Computed values

r2SCAN+D3(BJ) gives Pt5SSe4Te5 (P3m1) (+0.5% biaxial strain in the (0001) plane) a lattice parameter a of 3.908 Å, a c of 25.16 Å, a density of 9.790 g/cm^3, a mean NN distance of 2.602 Å, a d_min(Se–first shell) of 2.552 Å and a maximum first-shell bond length around selenium of 2.586 Å.
hybrid DFT (HSE06) predicts that Ru4IrNi (No. 156) has a computed band gap Eg of 0.00 eV.
r2SCAN+SOC predicts that Pd2CuIn (P4/mmm) (+1% biaxial strain in the (110) plane) has a DOS within ~0.2 eV of EF of 0.215 states/eV per atom.
DFT (r2SCAN) gives WPd8 (I4/mmm) (+2.4% shear strain between [100] and [001]) a DOS within ~0.2 eV of EF of 0.699 states/eV per atom, a ΔE vs. the undeformed cell of 2.734 meV per atom and a tangential stress of 2.437 GPa.
r2SCAN+D3(BJ) gives CCl3F3Ge (No. 12) (uniaxially strained by +3% along [100]) a computed direct gap Eg,dir of 5.266 eV.
DFT (PBEsol) predicts that Li2SnTe3 (Imm2) (remark: doubtful) has a static dielectric constant ε0 of 10.9.
PET-OMat-S (machine-learned potential) gives CoNi2Pd2Cu3 (No. 99) an average volume per atom of 12.4 Å³/atom.
rev-vdW-DF2 gives NbCrPt6 (No. 123) a magnetization M of 0.43 μ_B/atom.
DFT (PBEsol) predicts that IrNi5 (No. 189) (under 4 GPa pressure) has a lattice parameter a of 4.311 Å, a c of 4.083 Å, a density of 12.27 g/cm^3, a mean NN distance of 2.483 Å, a d_min(Ni–first shell) of 2.476 Å and a maximum first-shell bond length around nickel of 2.514 Å.
PET-MAD-S 1.6+D3(BJ) (machine-learned potential) gives ordered InAl0.5Ga0.5Se3 (No. 160) (uniaxially strained by -0.75% along [11-20]) an average volume per atom of 25.2 Å³/atom.
DFT (PBEsol) gives Mn3Ge (No. 194) (uniaxially strained by +1.6% along [1-100]) a DOS within ~0.2 eV of EF of 1.241 states/eV per atom, a degree of spin polarisation around EF of 48.29 %, a largest local magnetic moment (spin contribution) of 1.458 μB, a ΔE vs. the undeformed cell of 1.949 meV per atom and a σ_uniaxial (tensile > 0) of 3.499 GPa. As measured, unstrained Mn3Ge (D0_19, P63/mmc) has an ordered moment of 2.4 μB (for Mn, 77 K, composition Mn3.4Ge).
DFT (PBEsol) predicts that MgCrSi4O10 (P4/ncc) has an E_f of -2.62 eV per atom.
SevenNet-l3i5 (machine-learned potential) predicts that Ag2HfSeO6 (No. 146) (remark: without LO-TO splitting) has a highest phonon wavenumber at q = 0 (without LO–TO splitting) of 645 cm⁻¹.
DFT (r2SCAN) predicts that Ta3V3In2 (No. 107) has a DOS within ~0.2 eV of EF of 0.659 states/eV per atom, a shear modulus (VRH average) of 79.93 GPa, a Hill Young's modulus EH of 204.7 GPa, an elastic modulus C11 of 280.8 GPa, an elastic modulus C12 of 91.32 GPa and an elastic modulus C13 of 108.5 GPa.
rVV10 gives C16H22O8 (P-1) a reciprocal of the direction-averaged inverse hole effective mass of 2.742 m₀.
HSE06+D3 gives GeF4 (germanium tetrafluoride) (No. 15) a CBM effective mass of 0.73 m₀.